First-principles data

At the HSE06 level, BaSr2Zn3O6 [C2] shows a mean distance from Ba to its 4 nearest neighbours of 2.655 Å and a mean distance from Sr to its 4 nearest neighbours of 2.490 Å.

At the r²SCAN level, AgO2Sc [P63/mmc] shows a density of 5.532 g/cm³, a mean distance to the nearest neighbour of 2.086 Å and a mean distance from Ag to its 2 nearest neighbours of 2.074 Å.